Simulation summary

Within DFT (r2SCAN), SnSi3Ge4 (space group P-4m2) is found to have a calculated density of 4.455 g/cc and an average nearest-neighbor distance of 2.441 Å.

Within Stillinger-Weber (force field), Hg4SeTe3 (space group P3m1) is found to have an elastic modulus C44 of 13.72 GPa, a Hill-averaged Poisson ratio of 0.346, a longitudinal acoustic velocity (polycrystalline average) of 2.819 km/s, a transverse acoustic velocity v_T in polycrystalline form of 1.369 km/s and a Debye temperature from elastic wave velocities of 143.8 K.

Within DFT (PBEsol), Fe6GaSn (space group P-6m2) (spins alternating (0001) planes) is found to have a N(E) within ~0.2 eV of E_F of 1.146 states/eV per atom, a spin polarisation in the vicinity of the Fermi level of 0.64 %, a highest spin moment of any atom of 1.898 Bohr magnetons and an energy relative to the ferromagnetically initialized state of 155.4 meV per Fe atom.

Within PET-OMAD-S (machine-learned potential), Ti2CaBaO6 (space group Fm-3m) (+1% biaxial strain in the (110) plane) is found to have an E_strain of 2.640 meV per atom and a mean in-plane stress (negative in compression) of 3.468 GPa.

Within DFT (PBEsol), chalcopyrite MgSiP2 (space group I-42d) (-1.6% uniaxial strain along [001]) is found to have an average strain perpendicular to the loading direction of 0.589 %.

Within AM05, Cd2SeTe (space group P3m1) (-3% uniaxial strain along [1-100], other dimensions held) is found to have an E_strain of 5.840 meV per atom and a σ_uniaxial (tensile > 0) of -1.971 GPa.

Within hybrid DFT (HSE06), B2NAs (space group P3m1) is found to have a computed lowest direct band-gap energy E_dir of 0.274 eV.

Within DFT (r2SCAN), SrCuCrF6 (space group P-31c) is found to have a highest spin moment of any atom of 2.910 Bohr magnetons.